Simulation summary

Within PET-MAD-S 1.6 (machine-learned potential), tetragonal CuIn3As2Se2 [No. 115] is found to have a C44 of 34.11 GPa, a ν (Hill average) of 0.313, an aggregate compressional wave velocity V_P of 3.987 km/s, a transverse elastic wave velocity in the polycrystal of 2.081 km/s and a Debye characteristic temperature from elastic data of 232.7 K.
tetragonal TaMoN [No. 129] (-1% uniaxial strain along [001]) was studied in PET-OMAD-S (machine-learned potential), where its strain energy equals 1.839 meV atom⁻¹ and its applied uniaxial stress (σ > 0 for tension) equals -4.920 GPa.